Computed values

DD-PBE0 on HSE06 geometries gives the Mg(Si)-V(O) complex in α-quartz silicon(IV) oxide (charge +1, spin 1/2, about C1 symmetry) (remark: HSE06, which gave the structure, may spread the hole too far) a net unpaired spin on all magnesium atoms combined of 0.00 electrons, a net unpaired spin on all oxygen atoms combined of 1.01 electrons and a net unpaired spin on all silicon atoms combined of -0.01 electrons.
hybrid DFT (HSE06) predicts that Mg on Si's site next to O on N's site in β-Si3N4 in P63/m (charge +1, spin 1, on the N site with 3 Si at a mean 1.74 Å, about C1 symmetry) has a net unpaired spin on all magnesium atoms combined of 0.00 electrons, a net unpaired spin on all nitrogen atoms combined of 2.01 electrons, a net unpaired spin on all oxygen atoms combined of 0.00 electrons and a net unpaired spin on all silicon atoms combined of -0.01 electrons.
hybrid DFT (HSE06) predicts that the V(O)-V(O) complex in rock-salt magnesium monoxide (charge +1, spin 1/2, about D2h symmetry) has a net unpaired spin on all magnesium atoms combined of 0.80 electrons and a net unpaired spin on all oxygen atoms combined of 0.20 electrons.